r2SCAN+D3(BJ) run on NbS7SeW3 (Cm, No. 8), chlorine substitutional on sulfur (site 4 of 7), 1 of 14 replaced finished: a = 25.41 Å, lattice parameter b = 3.225 Å, unit-cell parameter c = 5.582 Å, mean distance between the dopant and its 3 nearest neighbours = 2.493 Å, relative change in volume per atom = 0.210 %
r2SCAN meta-GGA run on Pt2Se8SnTi, vanadium substitutional on platinum (site 1 of 2) in a sheet, 1 of 6 replaced finished: a = 3.703 Å, lattice parameter b = 12.58 Å, vertical height h between the lowest and highest atoms = 3.204 Å, mean distance between the dopant and its 6 nearest neighbours = 2.521 Å, relative change in area per atom = -0.072 %
DFT (PBEsol) run on Ba2UMnO6 (Fm-3m) finished: a = 8.359 Å; vs lab value: a = 8.52 Å ((NH4)3FeF6 type)
DFT (PBEsol) run on PPd2 (P31m, No. 157) finished: a = 6.393 Å, unit-cell parameter c = 3.559 Å
r2SCAN meta-GGA run on AgAs3La2Rh4 (C222, No. 21), palladium substitutional on rhodium (site 2 of 3), 1 of 12 replaced finished: a = 5.991 Å, lattice parameter b = 6.011 Å, unit-cell parameter c = 10.51 Å, mean distance between the dopant and its 4 nearest neighbours = 2.562 Å, relative change in volume per atom = 0.607 %
r2SCAN meta-GGA run on FrCrSe2 (R3m) finished: a = 3.914 Å, unit-cell parameter c = 24.65 Å
r2SCAN meta-GGA run on Ge3Se4TeY8 (R-3m, No. 166), iodine substitutional on selenium (site 1 of 2), 1 of 8 replaced finished: a = 8.362 Å, unit-cell parameter c = 20.49 Å, mean distance between the dopant and its 6 nearest neighbours = 3.040 Å, relative change in volume per atom = 1.484 %
DFT (PBEsol) run on AsNb2P (Pc, No. 7), titanium substitutional on niobium (next to 1 As and 5 P), 1 of 16 replaced finished: a = 4.783 Å, lattice parameter b = 9.544 Å, unit-cell parameter c = 6.202 Å, mean distance between the dopant and its 6 nearest neighbours = 2.540 Å, relative change in volume per atom = -0.166 %